* wurtzite AlN in P63mc, Co on Al's site, in its lowest form at each charge: HSE (remark: not checked against measurements) thermodynamic transition level ε(+1/0) relative to the valence band maximum at a hydrostatic volumetric strain of -1.5% 0.578 eV, thermodynamic transition level ε(+1/0) relative to the valence band maximum at a hydrostatic volumetric strain of +1.5% 0.550 eV, Fermi level above E$_{V}$ at which the stable charge state changes between +1 and 0, with -2% biaxial strain in the (001) plane 0.772 eV, Fermi level above E$_{V}$ at which the stable charge state changes between +1 and 0, with +2% biaxial strain in the (001) plane 0.355 eV, ε(+1/0) − E$_{VBM}$ for the lowest-energy orientation under [100] uniaxial stress at -1% strain 0.598 eV, ε(+1/0) − E$_{VBM}$ for the lowest-energy orientation under [100] uniaxial stress at +1% strain 0.520 eV